Crystal & System & Method & Remark & Result \\
\hline
silicon occupying nickel sites at a Σ7 (321)/[-111] symmetrical tilt boundary in NiAl with the CsCl structure & GB solute coverage = 1.09 atoms nm⁻² & r2SCAN + Landauer transport & this method missed its lab check on pure metals' clean boundaries; may not be converged & impurity-induced excess boundary resistance (resistance × area) 0.133 fΩ m²; ASR (area-specific resistance) 0.872 fΩ m²; ⟨R⟩, average electron reflection probability 47.6 %; area-normalized Landauer conductance 0.5463 ×10¹⁵ S/m² \\
interstitial C impurity at the asymmetric Σ75 grain boundary (3 -4 0)/(2 -11 10) of bcc W, misorientation angle 52.2° & position 122 in the MLIP stability order of 135 sites (most stable = 1), coverage of 0.66 solute atoms per nm² & LAK + Landauer transport & the same calculation in r2SCAN missed its lab check on pure metals' clean boundaries & impurity-induced excess boundary resistance (resistance × area) 0.010 fΩ m²; ASR (area-specific resistance) 2.01 fΩ m²; mean reflection coefficient for electrons arriving from the (3 -4 0) grain 58.9 %; mean reflection coefficient for electrons arriving from the (2 -11 10) grain 58.7 %; area-normalized Landauer conductance 0.2919 ×10¹⁵ S/m² \\
Si at the Σ9 (221)[1-10] symmetric tilt grain boundary in fcc Ir & interstitial occupancy, solute areal density of 2.25×10¹⁴ cm⁻² & r2SCAN + Landauer transport & this method missed its lab check on pure metals' clean boundaries; may not be converged & impurity-induced excess boundary resistance (resistance × area) 0.082 fΩ m²; ASR (area-specific resistance) 0.716 fΩ m²; ⟨R⟩, average electron reflection probability 58.4 %; area-normalized Landauer conductance 0.8155 ×10¹⁵ S/m² \\
asymmetric CSL boundary of fcc Rh with an C interstitial, Σ75, 52.2°, (3 -4 0)/(2 -11 10) & position 1 in the MLIP stability order of 141 sites (most stable = 1), coverage of 0.92 solute atoms per nm² & LAK + Landauer transport & the same calculation in r2SCAN missed its lab check on pure metals' clean boundaries & impurity-induced excess boundary resistance (resistance × area) 0.001 fΩ m²; ASR (area-specific resistance) 0.404 fΩ m²; mean reflection coefficient for electrons arriving from the (3 -4 0) grain 48.8 %; mean reflection coefficient for electrons arriving from the (2 -11 10) grain 48.4 %; area-normalized Landauer conductance 1.204 ×10¹⁵ S/m² \\
Σ3 (112) symmetric tilt grain boundary about the [1-10] axis in CsCl-type RuAl, with an interstitial O & GB solute coverage = 1.15 atoms nm⁻² & LAK + Landauer transport & the same calculation in r2SCAN missed its lab check on pure metals' clean boundaries & impurity-induced excess boundary resistance (resistance × area) 0.131 fΩ m²; ASR (area-specific resistance) 0.829 fΩ m²; ⟨R⟩, average electron reflection probability 53.0 %; area-normalized Landauer conductance 0.6400 ×10¹⁵ S/m² \\
Zn at the (11-22)[1-100] symmetric tilt grain boundary in hcp Ru & substituting for Ru, 1.06 solute atoms per nm² & r2SCAN + Landauer transport & this method missed its lab check on pure metals' clean boundaries; may not be converged & impurity-induced excess boundary resistance (resistance × area) 0.084 fΩ m²; ASR (area-specific resistance) 0.475 fΩ m²; ⟨R⟩, average electron reflection probability 44.4 %; area-normalized Landauer conductance 0.9345 ×10¹⁵ S/m² \\
F solute at a symmetric Σ11 (113)/[1-10] tilt boundary in BCC Mo & interstitial occupancy, solute areal density of 1.01×10¹⁴ cm⁻² & r2SCAN + Landauer transport & this method missed its lab check on pure metals' clean boundaries; may not be converged & impurity-induced excess boundary resistance (resistance × area) 0.056 fΩ m²; ASR (area-specific resistance) 0.914 fΩ m²; ⟨R⟩, average electron reflection probability 52.7 %; area-normalized Landauer conductance 0.5768 ×10¹⁵ S/m² \\
Ag at the Σ11 (332)[1-10] symmetric tilt grain boundary in fcc Cu & substitutional solute on the Cu site, 3.34 atoms nm⁻² & LAK + Landauer transport & the same calculation in r2SCAN missed its lab check on pure metals' clean boundaries; may not be converged & impurity-induced excess boundary resistance (resistance × area) 0.015 fΩ m²; ASR (area-specific resistance) 0.202 fΩ m²; ⟨R⟩, average electron reflection probability 18.4 %; area-normalized Landauer conductance 0.9142 ×10¹⁵ S/m² \\